Calculated properties

Compound & Case & Method & Remark & Enthalpy at 298 K relative to the separated reactants [kJ/mol] \\
\hline
intermediate of the gas-phase ligand exchange Zr(N(CH3)2)4 + SiH2Cl2 → Zr(N(CH3)2)3Cl + SiH2ClN(CH3)2 & singlet, with both the old and the new bonds & PW6B95-D3(BJ)//ωB97X-D3(BJ) & not checked against measurements & -63.8 \\
an intermediate of the gas-phase silylation Hf(N(CH3)2)4 + SiH2Cl2 → Hf(N(CH3)2)3(SiHCl2) + HN(CH3)2 & singlet, whose only reacting bonds are the old Hf-N and the new H-N & ωB97M-V//ωB97X-D3(BJ) & not checked against measurements & -10.7 \\
the reactant complex of the gas-phase oxygen transfer Ir(C2H4)(acac) + N2O → IrO(C2H4)(acac) + N2 & singlet; acac: acetylacetonate & r²SCAN-D4//ωB97X-D3(BJ) & not checked against measurements; strong spin-orbit coupling is left out & -159.5 \\
the reactant complex of the gas-phase protolysis Pt(CH3)F(CO)2 + HF → PtF2(CO)2 + CH4 & singlet & r²SCAN-D4//ωB97X-D3(BJ) & not checked against measurements & -48.7 \\
entrance-channel complex of the gas-phase Ni(NH$_{2}$)Cl + NH$_{3}$ → Ni(NH$_{2}$)$_{2}$ + HCl protolysis & triplet & ωB97M-V//ωB97X-D3(BJ) & not checked against measurements & -99.1 \\
prereaction complex for the ligand exchange W(CH$_{3}$)$_{3}$Br$_{2}$(g) + Al(CH$_{3}$)$_{3}$(g) → W(CH$_{3}$)$_{4}$Br(g) + Al(CH$_{3}$)$_{2}$Br(g) & doublet & ωB97M-V//ωB97X-D3(BJ) & not checked against measurements; strong spin-orbit coupling is left out & -38.1 \\
product complex of the gas-phase protolysis RuOF4 + HN(CH3)2 → RuO(N(CH3)2)F3 + HF & singlet & PW6B95-D3(BJ)//ωB97X-D3(BJ) & not checked against measurements & -141.7 \\
the product complex of the gas-phase protolysis InCp + HI → InI + CpH & singlet & r²SCAN-D4//ωB97X-D3(BJ) & not checked against measurements & -74.1 \\
prereaction complex for the ligand exchange Ta(CH$_{3}$)$_{3}$Cl$_{2}$(g) + GeH$_{4}$(g) → TaH(CH$_{3}$)$_{3}$Cl(g) + GeH$_{3}$Cl(g) & singlet & PBE0-D3(BJ)//ωB97X-D3(BJ) & not checked against measurements & -5.7 \\
reactant complex of the gas-phase abstraction Ru(CH3)Cp(CO)2 + NH2 → Ru(CH2)Cp(CO)2 + NH3 & doublet & PW6B95-D3(BJ)//ωB97X-D3(BJ) & not checked against measurements & -9.8 \\
product complex of the gas-phase protolysis MnCp2 + CH3SH → Mn(CH3S)Cp + CpH & sextet & ωB97M-V//ωB97X-D3(BJ) & not checked against measurements; a ground state's spin is unsure & -10.8 \\
reactant complex of the gas-phase abstraction Co(tmeda)Cl2 + OH → Co(CH3N(CH2)CH2CH2N(CH3)CH3)Cl2 + H2O & triplet; tmeda: tetramethylethylenediamine & ωB97M-V//ωB97X-D3(BJ) & not checked against measurements; spin-contaminated & -115.0 \\
the product complex of the gas-phase silylation Ta(N(CH3)2)5 + Si2H6 → Ta(N(CH3)2)4(SiH3) + SiH3N(CH3)2 & singlet & r²SCAN-D4//ωB97X-D3(BJ) & not checked against measurements & 10.7 \\
the product complex of the gas-phase ligand exchange AlHCl2 + SiH4 → AlH2Cl + SiH3Cl & singlet & ωB97M-V//ωB97X-D3(BJ) & not checked against measurements & 33.3 \\
pre-reaction complex of the gas-phase protolysis In(CH$_{3}$)$_{3}$ + HN(CH$_{3}$)$_{2}$ → In(N(CH$_{3}$)$_{2}$)(CH$_{3}$)$_{2}$ + CH$_{4}$ & singlet & PBE0-D3(BJ)//ωB97X-D3(BJ) & not checked against measurements & -73.7 \\
the reactant complex of the gas-phase ligand exchange Ti(CH3)Cl3 + AlI3 → TiCl3I + Al(CH3)I2 & singlet & PW6B95-D3(BJ)//ωB97X-D3(BJ) & not checked against measurements & -66.4 \\
exit-channel complex of the gas-phase silylation Sc(N(CH$_{3}$)$_{2}$)3 + SiH$_{4}$ ⟶ Sc(N(CH$_{3}$)$_{2}$)2(SiH$_{3}$) + HN(CH$_{3}$)$_{2}$ & singlet & ωB97M-V//ωB97X-D3(BJ) & not checked against measurements & -40.6 \\
reactant complex of the gas-phase insertion TaH3Cp2 + GeH2 → TaH2(GeH3)Cp2 & singlet & r²SCAN-D4//ωB97X-D3(BJ) & not checked against measurements & -104.7 \\
intermediate of the gas-phase protolysis Sc(Me-amd)Cp2 + HCl → ScCp2Cl + HMe-amd & singlet, whose only reacting bonds are the old Sc-N and the new H-N; HMe-amd: N,N'-dimethylacetamidine, Me-amd: N,N'-dimethylacetamidinate & PBE0-D3(BJ)//ωB97X-D3(BJ) & not checked against measurements & -39.8 \\
product complex of the gas-phase silylation Ta((CH3)3CN)(N(CH3)2)3 + SiH2Cl2 → Ta((CH3)3CN)(N(CH3)2)2(SiHCl2) + HN(CH3)2 & singlet & PBE0-D3(BJ)//ωB97X-D3(BJ) & not checked against measurements & -38.5 \\
the reactant complex of the gas-phase oxidative addition PtCl2(CO) + HF → PtHCl2F(CO) & singlet & PW6B95-D3(BJ)//ωB97X-D3(BJ) & not checked against measurements & -69.3 \\
intermediate of the gas-phase ligand exchange Nb(N(CH3)2)5 + AlH(CH3)2 → NbH(N(CH3)2)4 + Al(N(CH3)2)(CH3)2 & singlet, with both the old and the new bonds & ωB97M-V//ωB97X-D3(BJ) & not checked against measurements & -148.4 \\
product complex of the gas-phase protolysis Sc(Me-amd)Cp2 + HI → Sc(Me-amd)CpI + CpH & singlet; Me-amd: N,N'-dimethylacetamidinate & PBE0-D3(BJ)//ωB97X-D3(BJ) & not checked against measurements & -57.9 \\
pre-reaction adduct of the vapor-phase abstraction Sc(N(CH$_{3}$)$_{2}$)3 + NH$_{2}$ → Sc(CH$_{3}$NCH$_{2}$)(N(CH$_{3}$)$_{2}$)2 + NH$_{3}$ & doublet & r²SCAN-D4//ωB97X-D3(BJ) & not checked against measurements & -205.9 \\
product complex of the gas-phase ligand exchange Ru(acac)3 + BH3 → RuH(acac)2 + BH2OC(CH3)(CHC(CH3)(O)) & doublet; acac: acetylacetonate & r²SCAN-D4//ωB97X-D3(BJ) & not checked against measurements & -108.3 \\
reactant complex of the gas-phase oxidative addition NbCp(CO)3 + H2O → NbHCp(OH)(CO)3 & singlet & PBE0-D3(BJ)//ωB97X-D3(BJ) & not checked against measurements & -76.9 \\
reactant complex of the gas-phase ligand exchange TiCpCl3 + Zn(C2H5)2 → Ti(C2H5)CpCl2 + Zn(C2H5)Cl & singlet & ωB97M-V//ωB97X-D3(BJ) & not checked against measurements & -30.3 \\
an intermediate of the gas-phase ligand exchange NbH3Cp2 + Al(CH3)3 → NbH3(CH3)Cp + Al(CH3)2Cp & singlet, with both the old and the new bonds & PW6B95-D3(BJ)//ωB97X-D3(BJ) & not checked against measurements & 101.6 \\
reactant-side complex (gas-phase insertion, RuCl2(CO)3 + SiF2 → Ru(SiClF2)Cl(CO)3) & multiplicity = 1 & r²SCAN-D4//ωB97X-D3(BJ) & not checked against measurements & -91.1 \\
the product complex of the gas-phase abstraction SiH2I2 + NH2 → SiHI2 + NH3 & doublet & ωB97M-V//ωB97X-D3(BJ) & not checked against measurements & -111.2 \\
CoHCl···Al(CH$_{3}$)$_{2}$Cl product complex formed by gas-phase ligand exchange between CoCl$_{2}$ and AlH(CH$_{3}$)$_{2}$ & quartet & PW6B95-D3(BJ)//ωB97X-D3(BJ) & not checked against measurements & -163.8 \\
RC for the gas-phase protolysis Nb(N(CH$_{3}$)$_{2}$)5 + HCOOH → Nb(N(CH$_{3}$)$_{2}$)4(HCOO) + HN(CH$_{3}$)$_{2}$ & singlet & r²SCAN-D4//ωB97X-D3(BJ) & not checked against measurements & -46.6 \\